Relaxed structures from a DFT study of an O vacancy near the interface of SiO2 on the polar faces of 4H-SiC (model 3)

They can include metastable forms and reference structures, such as a clean host or a free molecule. Learned potentials proposed many of the starting structures, and made any amorphous part.

A periodic cell (C182H16O123Si238), relaxed in HSE06:
559
Lattice="10.6704 11.089 0 -11.524 11.089 0 -0.2774 0.1456 26.3739" pbc="T T T"
C 4.104 4.505 0.607
C 3.251 7.496 0.585
C 3.672 15.582 0.61
C 2.839 18.574 0.585
C -0.985 3.019 0.736
C -5.595 9.643 0.681
C 5.485 9.658 0.672
C -3.526 11.887 0.711
C 7.59 11.886 0.668
C -6.513 12.622 0.709
C 4.577 12.622 0.691
C 1.489 13.276 0.733
C -4.407 14.863 0.688
C 6.687 14.857 0.688
C 0.024 0.058 0.75
C 1.94 2.188 0.752
C 1.134 5.228 0.752
C -1.823 5.973 0.802
C -4.802 6.71 0.772
C 6.294 6.72 0.764
C 0.3 8.176 0.804
C 8.493 8.986 0.82
C -8.697 10.415 0.833
C 2.346 10.419 0.759
C -0.446 11.15 0.776
C -1.423 14.107 0.75
C 0.707 16.315 0.752
C -2.246 17.063 0.805
C -0.109 19.266 0.797
C -2.607 8.976 0.857
Si 4.141 10.89 1.243
Si -7.828 13.848 1.24
Si 3.254 13.84 1.229
Si 0.71 3.503 1.343
Si -2.269 4.246 1.329
Si 2.846 5.75 1.266
Si -6.099 7.943 1.308
Si 4.991 7.952 1.297
Si -6.921 10.887 1.281
Si -1.789 12.362 1.305
Si 9.329 12.359 1.278
Si -4.813 13.128 1.329
Si 6.287 13.119 1.309
Si 0.274 14.592 1.345
Si -2.696 15.34 1.337
Si -5.694 16.081 1.309
Si 5.399 16.071 1.31
Si 2.421 16.832 1.267
Si -0.127 6.46 1.378
Si -3.09 7.204 1.369
Si 1.998 8.671 1.355
Si -0.896 9.451 1.437
Si -3.942 10.186 1.389
Si 7.154 10.192 1.364
Si -0.549 17.551 1.376
Si -3.513 18.301 1.356
Si 1.59 19.75 1.371
Si -1.311 20.54 1.411
Si -9.912 11.638 1.624
Si 1.159 11.636 1.59
C 0.732 3.502 3.233
C -2.259 4.239 3.221
C 2.869 5.737 3.176
C -3.098 7.215 3.248
C -6.103 7.944 3.203
C 4.992 7.948 3.193
C 2.022 8.676 3.246
C 7.148 10.167 3.235
C -6.941 10.89 3.198
C 4.138 10.89 3.17
C -1.817 12.371 3.22
C 9.288 12.368 3.2
C -4.816 13.119 3.213
C 6.282 13.112 3.196
C -7.817 13.856 3.167
C 3.273 13.852 3.158
C 0.302 14.592 3.235
C -2.687 15.331 3.227
C -5.682 16.076 3.197
C 5.414 16.071 3.198
C 2.443 16.823 3.178
C -3.524 18.31 3.237
C -0.115 6.462 3.258
C -0.936 9.429 3.305
C -3.948 10.164 3.257
C -0.539 17.553 3.257
C 1.601 19.758 3.259
C -1.361 20.519 3.286
C -9.923 11.635 3.413
C 1.169 11.634 3.39
Si 2.443 4.007 3.828
Si -3.539 5.475 3.843
Si 4.567 6.223 3.829
Si 6.706 8.438 3.845
Si 3.723 9.175 3.848
Si 5.849 11.388 3.832
Si -3.103 13.605 3.849
Si 7.995 13.599 3.835
Si 4.989 14.345 3.814
Si -6.105 14.352 3.825
Si 2.015 15.094 3.826
Si -3.964 16.57 3.842
Si 4.141 17.307 3.833
Si 0.297 1.796 3.906
Si -0.548 4.738 3.863
Si 1.595 6.952 3.864
Si -1.387 7.698 3.889
Si -4.391 8.434 3.858
Si -7.368 9.172 3.862
Si 0.754 9.894 3.943
Si -2.234 10.656 3.886
Si 8.863 10.656 3.87
Si -5.239 11.391 3.854
Si -8.192 12.141 3.885
Si 2.895 12.139 3.871
Si -0.131 12.884 3.904
Si -0.975 15.829 3.865
Si 1.17 18.037 3.871
Si -1.813 18.79 3.881
Si 0.328 20.977 3.944
C 2.451 4.004 5.73
C -3.532 5.475 5.737
C 4.575 6.221 5.725
C -4.388 8.429 5.748
C 6.709 8.431 5.737
C 3.727 9.177 5.745
C -5.235 11.386 5.745
C 5.858 11.384 5.728
C -3.099 13.605 5.743
C 7.998 13.601 5.732
C -6.094 14.349 5.722
C 5.002 14.346 5.713
C 2.025 15.092 5.729
C -3.958 16.568 5.735
C 4.149 17.308 5.729
C 0.31 1.79 5.785
C -0.536 4.741 5.755
C 1.601 6.956 5.757
C -1.389 7.696 5.776
C -7.368 9.176 5.756
C 0.752 9.905 5.816
C -2.24 10.65 5.773
C 8.857 10.649 5.761
C -8.204 12.137 5.771
C 2.889 12.136 5.76
C -0.116 12.878 5.784
C -0.962 15.832 5.756
C 1.175 18.043 5.762
C -1.815 18.787 5.769
C 0.325 20.992 5.816
Si 6.284 13.111 6.341
Si -5.669 16.077 6.348
Si 5.427 16.073 6.346
Si 0.749 3.516 6.383
Si -2.244 4.243 6.355
Si 2.877 5.725 6.37
Si -0.104 6.466 6.387
Si -3.1 7.2 6.37
Si -6.094 7.938 6.372
Si 5.002 7.94 6.364
Si 2.032 8.673 6.405
Si -0.962 9.417 6.413
Si -3.952 10.15 6.375
Si 7.144 10.151 6.362
Si -6.935 10.896 6.384
Si 4.159 10.896 6.374
Si -9.922 11.644 6.402
Si 1.175 11.644 6.401
Si -1.82 12.376 6.385
Si 9.276 12.375 6.38
Si -4.812 13.114 6.352
Si -7.793 13.866 6.368
Si 3.303 13.863 6.362
Si 0.322 14.605 6.382
Si -2.67 15.336 6.357
Si 2.451 16.812 6.373
Si -0.531 17.557 6.387
Si -3.527 18.293 6.364
Si 1.605 19.76 6.409
Si -1.39 20.507 6.409
C -2.231 4.248 8.235
C 7.15 10.141 8.25
C -4.809 13.108 8.232
C 6.287 13.107 8.224
C -7.796 13.862 8.248
C 3.3 13.861 8.243
C -2.657 15.339 8.237
C -5.667 16.075 8.232
C 5.429 16.074 8.232
C -3.516 18.294 8.246
C 0.757 3.514 8.271
C 2.877 5.725 8.261
C -0.094 6.475 8.276
C -3.089 7.203 8.251
C -6.094 7.934 8.26
C 5.003 7.934 8.252
C 2.03 8.675 8.293
C -0.957 9.42 8.302
C -3.946 10.14 8.26
C -6.94 10.892 8.265
C 4.156 10.892 8.256
C -9.923 11.643 8.296
C 1.173 11.644 8.294
C -1.812 12.37 8.258
C 9.284 12.369 8.254
C 0.33 14.603 8.27
C 2.45 16.814 8.262
C -0.521 17.566 8.275
C 1.604 19.765 8.298
C -1.384 20.51 8.299
Si -4.372 14.843 8.831
Si 6.724 14.841 8.828
Si 2.037 2.283 8.916
Si -0.955 3.003 8.869
Si 4.147 4.49 8.883
Si 1.177 5.239 8.909
Si -1.801 5.979 8.877
Si -4.794 6.712 8.864
Si 6.303 6.714 8.86
Si 3.302 7.439 8.917
Si 0.326 8.196 8.943
Si -2.658 8.915 8.92
Si 8.439 8.917 8.914
Si -5.657 9.657 8.885
Si 5.439 9.657 8.876
Si -8.642 10.403 8.917
Si 2.453 10.402 8.912
Si -0.539 11.147 8.928
Si 10.559 11.147 8.927
Si -3.52 11.871 8.861
Si 7.577 11.871 8.854
Si -6.525 12.626 8.87
Si 4.571 12.625 8.863
Si 1.609 13.372 8.914
Si -1.381 14.093 8.871
Si 3.72 15.577 8.882
Si 0.749 16.329 8.909
Si -2.228 17.07 8.875
Si 2.875 18.527 8.921
Si -0.101 19.286 8.943
C -0.95 2.991 10.746
C -3.937 3.753 10.69
C -4.781 6.714 10.739
C -3.522 11.857 10.731
C 7.575 11.857 10.724
C 4.564 12.622 10.746
C -1.376 14.081 10.748
C -4.362 14.843 10.692
C -5.207 17.804 10.736
C -0.115 0.066 10.836
C 4.143 4.489 10.774
C 1.175 5.242 10.807
C -1.779 5.983 10.76
C 3.297 7.432 10.826
C -2.643 8.904 10.832
C -5.655 9.65 10.769
C 5.44 9.648 10.76
C -8.64 10.407 10.812
C 2.453 10.405 10.805
C -0.543 11.154 10.837
C -6.532 12.624 10.752
C -9.48 13.378 10.823
C 1.617 13.378 10.821
C 3.715 15.577 10.773
C 0.748 16.332 10.806
C -2.205 17.073 10.758
C 2.87 18.522 10.829
C -3.069 19.994 10.825
C 0.336 8.21 10.861
C -0.09 19.301 10.861
Si -2.217 4.246 11.3
Si -5.225 4.984 11.294
Si -4.803 13.11 11.276
Si 6.293 13.109 11.27
Si -2.643 15.337 11.3
Si -5.65 16.075 11.293
Si 0.737 3.516 11.405
Si -3.075 7.157 11.429
Si -6.074 7.918 11.386
Si 5.022 7.917 11.381
Si -3.944 10.139 11.386
Si 7.153 10.137 11.374
Si -6.922 10.894 11.394
Si 4.169 10.89 11.383
Si -9.917 11.649 11.434
Si 1.178 11.649 11.431
Si -1.859 12.382 11.422
Si 9.238 12.382 11.419
Si 0.311 14.606 11.404
Si -3.501 18.248 11.425
Si 2.872 5.702 11.47
Si -0.086 6.478 11.458
Si -9.047 8.699 11.49
Si 2.049 8.696 11.488
Si -0.948 9.438 11.509
Si -7.764 13.869 11.464
Si 3.333 13.868 11.46
Si 2.444 16.791 11.47
Si -0.513 17.569 11.457
Si -1.375 20.528 11.509
C -2.186 4.258 13.121
C -5.24 4.989 13.107
C -4.805 13.089 13.084
C 6.289 13.086 13.078
C -2.61 15.349 13.121
C -5.663 16.079 13.105
C 7.142 10.11 13.247
C 0.71 3.522 13.284
C -6.065 7.883 13.258
C 5.031 7.879 13.254
C -3.952 10.113 13.261
C -6.894 10.891 13.282
C 4.192 10.882 13.266
C -9.913 11.683 13.317
C 1.181 11.683 13.313
C -1.912 12.395 13.347
C 9.184 12.394 13.343
C 0.284 14.614 13.283
C -3.492 18.198 13.347
C 2.869 5.677 13.428
C -0.057 6.491 13.377
C -3.067 7.107 13.353
C -9.009 8.728 13.425
C 2.086 8.724 13.426
C -7.724 13.876 13.441
C 3.371 13.874 13.438
C 2.44 16.769 13.428
C -0.484 17.584 13.375
C -0.937 9.463 13.467
C -1.364 20.555 13.47
Si 0.241 1.799 13.831
Si -2.815 2.658 13.842
Si -4.351 8.353 13.833
Si 6.745 8.352 13.824
Si -5.184 11.432 13.786
Si 5.899 11.422 13.757
Si -0.186 12.891 13.831
Si -3.239 13.751 13.844
Si -0.58 4.765 13.881
Si -3.56 5.266 13.863
Si 4.639 6.136 13.855
Si -8.158 12.119 13.914
Si 2.936 12.116 13.906
Si -5.87 14.396 13.873
Si 5.224 14.392 13.87
Si -1.007 15.858 13.881
Si -3.984 16.358 13.861
Si 4.21 17.23 13.853
Si 2.391 3.915 14.03
Si 1.658 6.997 14.032
Si -1.379 7.687 14.003
Si -7.232 9.166 13.959
Si 3.862 9.159 13.957
Si -2.311 10.663 13.991
Si 8.779 10.664 13.984
Si 1.964 15.006 14.029
Si 1.228 18.091 14.029
Si -1.807 18.778 14.001
Si -10.283 10 14.064
Si 0.811 9.998 14.059
C -3.934 3.732 15.083
C -4.356 14.826 15.085
O 0.095 1.864 15.442
O 6.721 8.244 15.447
O 6.024 11.637 15.372
O -5.013 11.68 15.401
O -0.335 12.965 15.442
O -0.875 4.84 15.513
O -6.233 5.934 15.463
O 4.873 5.914 15.463
H -1.399 7.658 15.485
O -4.377 8.249 15.457
O -8.093 11.942 15.537
O 2.997 11.937 15.528
O -1.308 15.936 15.513
H -1.83 18.747 15.483
O -6.849 9.148 15.588
O 4.242 9.125 15.586
O -2.611 10.666 15.627
O 8.459 10.674 15.616
O 2.051 3.632 15.661
O 1.796 7.183 15.671
O -10.064 10.25 15.709
O 1.018 10.252 15.703
O 1.624 14.729 15.66
O 1.349 18.29 15.666
H -3.93 3.724 16.168
H -4.351 14.82 16.169
Si 7.11 11.09 16.433
Si 1.017 2.644 16.506
Si -5.527 8.744 16.48
Si 5.567 8.722 16.475
Si -3.941 11.1 16.468
Si 0.588 13.745 16.506
Si -9.111 11.264 16.592
Si 1.973 11.266 16.581
Si -0.558 4.883 17.096
Si 4.754 6.009 17.063
Si -0.999 15.986 17.098
Si 4.299 17.134 17.058
Si 1.903 6.738 17.224
Si 1.451 17.853 17.22
O -4.778 9.948 17.264
O 6.309 9.933 17.258
O -9.816 12.538 17.327
O 1.278 12.544 17.321
O 7.478 12.276 17.443
O 0.008 3.422 17.499
O 0.632 5.85 17.499
O 3.219 5.856 17.485
O -5.864 7.528 17.488
O 5.255 7.499 17.485
O -3.506 12.223 17.531
O -0.421 14.528 17.498
O 0.183 16.964 17.499
O 2.765 16.972 17.477
O 2.729 10.543 17.799
O -8.353 10.557 17.817
O -5.962 15.907 17.782
O 5.091 15.944 17.788
O -1.735 5.493 18.03
O -2.177 16.602 18.03
O 1.865 7.835 18.412
O 1.421 18.95 18.407
Si 7.183 12.737 18.939
Si -3.792 12.709 19.027
O -4.375 14.223 19.02
O 6.629 14.252 18.987
Si -5.697 15.148 19.187
Si 5.325 15.184 19.192
Si -1.446 6.282 19.442
O -0.551 7.649 19.41
Si -8.466 10.539 19.432
Si 2.608 10.532 19.411
Si -1.873 17.379 19.449
O -0.977 18.746 19.43
O -6.947 14.22 19.629
O 4.067 14.266 19.633
Si 0.947 8.212 19.704
O -4.88 11.743 19.747
O 6.102 11.767 19.668
Si 0.522 19.317 19.716
O -9.889 9.836 19.844
O 1.189 9.823 19.823
O 8.58 12.643 19.751
O -7.218 9.615 19.911
O 3.859 9.615 19.901
O -2.418 12.616 19.897
O -2.899 6.718 19.968
O -3.315 17.817 20.008
O -8.378 12.021 20.096
O 2.662 12.026 20.052
O -5.063 5.212 20.321
O -5.455 16.283 20.306
O -0.691 5.207 20.401
O -1.112 16.273 20.372
O 5.882 7.843 20.517
O -5.193 7.863 20.499
Si -4.287 6.556 20.762
Si -7.576 13.258 20.781
Si 3.439 13.268 20.755
Si -4.716 17.635 20.778
Si -6.287 8.926 21.037
Si 4.795 8.929 21.027
O 1.385 7.622 21.158
O 0.969 18.714 21.163
Si 5.866 11.686 21.28
Si -5.149 11.658 21.351
Si 8.652 12.727 21.355
Si -2.36 12.742 21.514
O 5.608 10.154 21.728
O -6.39 12.631 21.696
O 4.614 12.622 21.666
O 2.51 14.132 21.748
O -1.602 3.121 21.775
Si -0.712 4.454 21.828
O -5.481 10.133 21.773
O -8.499 14.153 21.756
Si -1.164 15.59 21.833
O -2.119 14.294 21.854
O -7.253 8.115 22.034
O 3.823 8.151 22.045
O 9.692 11.675 21.987
O 7.191 12.323 21.953
O 2.825 5.71 22.095
O -3.802 12.215 22.062
O 2.378 16.78 22.095
O -3.925 6.384 22.331
Si 2.488 7.284 22.293
O -1.201 11.886 22.271
Si 2.071 18.36 22.293
O 0.751 4.12 22.395
O 0.279 15.22 22.426
O -4.389 17.443 22.356
Si 2.346 4.253 22.608
Si 1.877 15.334 22.617
O -1.849 16.666 22.805
O -1.453 5.42 22.868
O 8.78 9.583 23.276
Si -2.824 6.003 23.436
O -2.078 9.737 23.435
Si 9.502 11.023 23.445
Si -3.26 17.061 23.436
Si -1.381 11.19 23.735
O 2.021 7.616 23.846
O 1.63 18.687 23.855
O -11.227 11.041 24.121
O 2.723 4.195 24.198
O -2.339 7.314 24.224
O 2.273 15.263 24.202
O -2.918 18.337 24.343
Si -2.911 8.78 24.446
O 8.576 11.868 24.45
Si -3.474 19.819 24.438
O -3.43 5.029 24.548
O -4.525 8.668 24.516
O 6.441 8.675 24.513
O -3.724 15.946 24.48
O -2.481 12.004 24.591
O 4.823 15.145 24.635
O -6.236 15.279 24.615
O -7.056 9.057 24.68
O 3.942 9.139 24.696
O -5.121 11.1 24.69
O 5.917 11.159 24.684
O -4.461 13.507 24.689
O 6.809 13.572 24.666
O 4.062 6.427 24.768
O 3.663 17.46 24.767
Si 3.912 4.844 25.114
Si -7.896 7.71 25.051
Si 3.158 7.752 25.051
Si 3.478 15.882 25.116
Si -5.653 9.655 25.2
Si 5.367 9.712 25.193
Si -3.955 12.101 25.24
Si 7.16 12.102 25.188
Si -4.774 14.974 25.208
Si 6.319 14.985 25.212
Si 0.235 11.51 25.516
Si -10.709 11.488 25.573
O 1.353 1.97 25.726
O 1.601 10.558 25.727
O 0.856 13.067 25.711
O 8.537 9.408 25.81
O -9.36 10.558 25.799
O -2.497 9.396 25.869
H -1.228 3.19 26.013
H 0.799 5.366 26.028
H 6.039 6.866 26.043
H -6.773 12.754 25.985
H 4.312 12.766 25.967
H -1.67 14.269 26.027
H 0.373 16.452 26.029
H -2.072 6.141 26.087
H -5.047 6.857 26.051
H 0.009 8.335 26.082
H -2.494 17.222 26.091
H -0.389 19.42 26.074
